{"compound": "tetragonal W2Mo (101)", "space_group": "I4/mmm", "system": "film 11.9 angstroms in thickness", "method": "r2SCAN+SOC", "E_surf [J m⁻²]": 3.89}
{"compound": "Pt4In", "space_group": "I4/m", "system": "(100) surface, 12.5 Å film", "method": "DFT-LDA", "workfunction [eV]": 5.37}